Ca2RuZn3 (R-3m) by r²SCAN -> unscreened Drude plasma energy 3.30 eV, unscreened plasma energy (minimum over polarisation directions) 3.07 eV, lowest bulk plasmon energy 4.80 eV, optical transparency window width ΔE above the plasmon 0.00 eV, −ε1/ε2 at 633 nm 0.12, solar absorptance of an opaque sample 40 %
LaBa4S5 (I4/m, no. 87) by r2SCAN+rVV10 -> unscreened Drude plasma energy 2.53 eV, unscreened plasma energy (minimum over polarisation directions) 2.44 eV, lowest bulk plasmon energy 1.19 eV, optical transparency window width ΔE above the plasmon 2.08 eV, solar absorptance of an opaque sample 76 %, light transmittance τv of a 10 nm layer 96 %
Bi3CmS6 (P21/m, no. 11) by r2SCAN+rVV10 shifted to the HSE06 gap -> long-wavelength refractive index 3.14, ε∞ 9.87, 589 nm refractive index 3.64, Δn(λ → ∞) 0.052, double refraction for 589 nm light 0.105, photon energy at which the direct absorption coefficient reaches 1 μm⁻¹ 2.15 eV
Co8Y3CaP8 (P4/mmm, no. 123) by r²SCAN -> main component Vzz of the EFG tensor at Ca -0.88 ×10²¹ V/m², asymmetry parameter of the electric field gradient at Ca 0.00, Ca quadrupolar coupling constant CQ (absolute value) 0.871 MHz, highest-frequency Ca NQR line 0.187 MHz
NiTeO4 (P2/m, no. 10) by r2SCAN+U+rVV10 -> conduction-band effective mass 0.49 m0
Pd2NaK3F9 (P-3m1, no. 164) by r²SCAN -> minimum Pd–F interatomic distance 2.05 Å, minimum Na–F interatomic distance 2.19 Å, minimum K–F interatomic distance 2.91 Å
C22H24CoN4O8 (P-1) by r2SCAN+rVV10 -> elastic tensor component C44 19.3 GPa, elastic tensor component C55 4.3 GPa, elastic tensor component C66 4.0 GPa, elastic tensor component C14 2.6 GPa, elastic tensor component C15 -1.4 GPa, elastic tensor component C16 -3.0 GPa
Zn2Pt2Zr (I4/mmm, no. 139) by r²SCAN -> zirconium 4d density of states at the Fermi energy per eV per zirconium atom 0.69, platinum 5d density of states at the Fermi energy per eV per platinum atom 0.18, zinc 3d density of states at the Fermi energy per eV per zinc atom 0.006
GaRh2BaAs (I4mm, no. 107) by r²SCAN -> absorption cross section per unit volume of a small sphere in water from 400 to 700 nm 18 μm²/μm³, absorption cross section per unit volume of a small sphere in water from 700 to 1350 nm 5.5 μm²/μm³
PtFe3N (Pm-3m, no. 221) by r²SCAN -> bulk modulus K 218 GPa
Ti3S4 (Cmmm, no. 65) by HSE -> max abs(m) in Ti atomic spheres 0.91 μ_B
SnK2I4 (Cmmm, no. 65) by r2SCAN+rVV10 -> centroid of the occupied I 5p PDOS (E_VBM = 0) -1.57 eV
Sr2PdPt3Sb4 (P-4m2) by r²SCAN -> g(EF) 0.49 per eV per atom
Nb3SeIBr3Cl3 (P3m1) by r2SCAN+rVV10 -> main component Vzz of the EFG tensor at Nb -9.82 ×10²¹ V/m², asymmetry parameter of the electric field gradient at Nb 0.08, Nb quadrupolar coupling constant CQ (absolute value) 76.0 MHz, highest-frequency Nb NQR line 12.7 MHz, main component Vzz of the EFG tensor at Se -2.46 ×10²¹ V/m², asymmetry parameter of the electric field gradient at Se 0.00
Th3B2C3 (P2/m, no. 10) by r²SCAN -> worst-axis resistivity scaling figure of merit ρ0 × λ 50.6 ×10⁻¹⁶ Ω m²
Ti3Fe5O12 (P1, no. 1) by r2SCAN+U -> atomic volume 10 A^3/atom
C34H32N2S2 (P-1, no. 2) by r2SCAN+rVV10 -> mh* along [01−1] 0.72 m0
HgPbCa2Cl8 (P2/m, no. 10) by r2SCAN+rVV10 -> average QTAIM charge of Ca 1.61 e, average QTAIM charge of Pb 1.36 e, average QTAIM charge of Hg 1.00 e, average QTAIM charge of Cl -0.70 e
SrAg2CuF6 (P21/c) by r2SCAN+U -> avg. Bader vol. (Ag) 19.5 Å3, avg. Bader vol. (Sr) 16.6 Å3, avg. Bader vol. (Cu) 9.0 Å3, avg. Bader vol. (F) 13.7 Å3
BaMg4AgZn2 (R-3m) by r²SCAN -> interband contribution to ε2 at 0.5 eV 69, interband contribution to ε2 at 0.75 eV 57, interband contribution to ε2 at 1 eV 38, interband contribution to ε2 at 1.25 eV 30, interband contribution to ε2 at 1.5 eV 26, interband contribution to ε2 at 2 eV 24
UBa2KO5 (Immm, no. 71) by r2SCAN+U -> minimum U–O interatomic distance 2.15 Å, minimum Ba–O interatomic distance 2.58 Å, minimum K–O interatomic distance 3.26 Å
IrNi3Y2 (R-3m, no. 166) by r²SCAN -> G-modulus 52.7 GPa, modulus of elasticity in tension 141 GPa, negative ratio of transverse to axial strain 0.34, calculated density 9.59 g/cm³, bulk modulus B 149 GPa, universal anisotropy 0.26
PdCaBaO3 (C2/m, no. 12) by r²SCAN -> main component Vzz of the EFG tensor at Ba -7.77 ×10²¹ V/m², asymmetry parameter of the electric field gradient at Ba 0.28, Ba quadrupolar coupling constant CQ (absolute value) 44.4 MHz, highest-frequency Ba NQR line 22.5 MHz, main component Vzz of the EFG tensor at Ca -2.10 ×10²¹ V/m², asymmetry parameter of the electric field gradient at Ca 0.08
Sn5RhLa (P4/mmm, no. 123) by r²SCAN -> elastic tensor component C11 117 GPa, elastic tensor component C12 56.1 GPa, elastic tensor component C13 51.1 GPa, elastic tensor component C33 110 GPa, elastic tensor component C66 39.9 GPa
CH3NH3F (R3m, no. 160) by r2SCAN+rVV10 -> effective mass of holes in the a–b plane 4.5 m0, hole effective mass along [001] 3.9 m0
C5H12MnN2O9 (P-1, no. 2) by HSE -> calculated minimum vertical gap between the valence and conduction bands 3.74 eV
LaFeNiSi2 (I-4m2) by r²SCAN -> La 5d orbital occupancy per atom 2.4, DOS-weighted average of E − EF over occupied La 5d states -2.76 eV, La 4f orbital occupancy per atom 0.2, DOS-weighted average of E − EF over occupied La 4f states -2.00 eV, Fe 3d orbital occupancy per atom 6.8, DOS-weighted average of E − EF over occupied Fe 3d states -2.25 eV
AuIrMg2 (P4/mmm, no. 123) by r²SCAN -> interband contribution to ε2 at 0.5 eV 43, interband contribution to ε2 at 0.75 eV 42, interband contribution to ε2 at 1 eV 32, interband contribution to ε2 at 1.25 eV 24, interband contribution to ε2 at 1.5 eV 21, interband contribution to ε2 at 2 eV 17
BiLa4SbN (Cmcm, no. 63) by r2SCAN+rVV10 -> formation energy from the elements -1.3 eV/atom
Au5Pd2Mn (Pbam, no. 55) by r2SCAN with spin–orbit coupling -> magnetic anisotropy constant K 0.69 MJ/m³, anisotropy energy E_ani 0.57 meV per magnetic atom
Ca2YS3 (Immm) by r²SCAN -> bulk modulus K 73 GPa
AcSbOS2 (P4/nmm) by r2SCAN+rVV10 -> average QTAIM charge of Ac 2.19 e, average QTAIM charge of Sb 1.24 e, average QTAIM charge of O -1.42 e, average QTAIM charge of S -1.01 e